Computed values

[GGA-PBEsol] hexagonal Mo-Pt compound MoPt₇ (No. 187): average volume per atom = 15 Å³ per atom
[GGA-PBEsol] monoclinic MgZn₃O₄ (magnesium zinc oxide) (No. 6), +1.5% strain along [001], no Poisson relaxation: lowest zone-center optical phonon frequency (negative if imaginary) = 91.85 cm⁻¹
[r²SCAN] tetragonal Lu-Mn-Al compound LuMn₂Al₅ (No. 139): mass density = 5.450 g/cc, average nearest-neighbor distance = 2.650 Å, a-axis length = 4.029 Å, lattice constant c = 15.76 Å, average distance from the Lu site to its 12 nearest neighbors = 2.937 Å
[SevenNet-l3i5 (machine-learned potential)] Pb2ZrSnO6 (Pm), +0.75% biaxial strain in the (001) plane: E(ε) − E(0) = 1.025 meV per atom, mean biaxial stress (tension positive) = 1.482 GPa
[r²SCAN] cubic Na₂LiFeH₆ (sodium lithium iron hydride) (No. 225): average volume per atom = 9 Å³ per atom
[GGA-PBEsol] FePtO3 (R-3) (remark: not the ground state): mean density of states in a window of roughly ±0.2 eV centred on EF = 0.896 states/eV per atom, maximum spin magnetic moment on a single atom = 3.452 μ_B
[GGA-PBEsol] orthorhombic Hf₃Zr₂MnGaSb₂ (No. 38), nonmagnetic calculation: average volume per atom = 20 Å³ per atom
[HLE16] hexagonal Ge₃SiC₄ (No. 187), +2% strain along [112̄0], no Poisson relaxation: hole effective mass (harmonic mean over directions) = 0.941 mₑ
[PET-OMat-S (machine-learned potential)] FeNiLi2 (P4mm): stiffness matrix element C44 = 16.76 GPa, νH = 0.283, speed of sound (longitudinal, polycrystalline) = 4.177 km/s, transverse wave speed cT in a polycrystalline solid = 2.296 km/s, elastic Debye temperature θD = 321.6 K
[r²SCAN] CaGaF5 (Immm): calculated band gap Eg = 6.9 eV
[GGA-PBEsol] trigonal MgZnSe₂ (magnesium zinc selenide) (No. 156): lowest zone-center optical phonon frequency (negative if imaginary) = 49.12 cm⁻¹, average high-frequency dielectric constant = 5.978, long-wavelength index of refraction (isotropic average) = 2.445
[LDA] tetragonal MgZrO₃ (magnesium zirconium oxide) (No. 99): effective mass of electrons = 0.41 mₑ
[v2-sregTM] hexagonal CdMoN₂ (cadmium molybdenum nitride) (No. 186), -1.5% strain along [0001], no Poisson relaxation: mean density of states in a window of roughly ±0.2 eV centred on EF = 0.135 states/eV per atom
[TM] MnCr2PbSe6 (R3) (remark: doubtful: it includes the strain energy of another functional's geometry): formation energy per atom = -0.4 eV/atom
[GGA-PBEsol] orthorhombic Co-Cu compound Co₅Cu₇ (No. 65): lowest zone-center optical phonon frequency (negative if imaginary) = 96.58 cm⁻¹
[r²SCAN] tetragonal Al-Ru compound Al₄Ru₅ (No. 139): mass density = 7.899 g/cc, average nearest-neighbor distance = 2.653 Å, a-axis length = 2.751 Å, lattice constant c = 34.08 Å, average distance from the Al site to its 12 nearest neighbors = 2.778 Å